bulk SnF4 in I4/mmm, etch reaction SnF4(s) + 3 CF3COOH(g) → SnF(CF3COO)3(g) + 3 HF(g) by ωB97M-V//r2SCAN+rVV10 (remark: only r2SCAN+rVV10 has a lab check's verdict) -> overall reaction energy per atom removed 1.72 eV